DFT results

| Formula | Symmetry | Case | Method | Work function [eV] |
|---|---|---|---|---|
| Mo4CrSi3 | I4/mcm | (101) surface, ending in Mo over Si | r2SCAN | 4.43 |
| Ti6Ge5(011) slab | Ibam | terminated by Ge over Ge and Ti | r2SCAN | 4.19 |